Simulation summary

Formula  Space group  System  Functional  Remark  Result
Ge4 Mn5 O18  No. 12  -  r²SCAN  the magnetic order is undecided  magnetic moment per atom 0.1 μB per atom
C4 Mg1 O1 Si4  No. 156  -  r²SCAN+rVV10  -  formation energy -0.8 eV/atom
MoTeO6  Pc  -  HSE  -  calculated energy gap 3.0 eV
Li9Ni8Al19H  Cm  no spin  r²SCAN  -  volume per atom 12 Å3/atom
Ce2 O4 Sr1  No. 62  -  r²SCAN  -  formation energy -3.4 eV/atom
Sc2RuGe2  C2/m  (20-1) surface  r²SCAN  -  surface energy γ 1.1 J m⁻²
N8 Rb1 Sc4 Zr3  No. 166  -  r²SCAN, for its lowest face  -  work function 2.29 eV
Ba9 F16 H2  No. 139  -  r²SCAN+rVV10  -  formation energy -3.8 eV/atom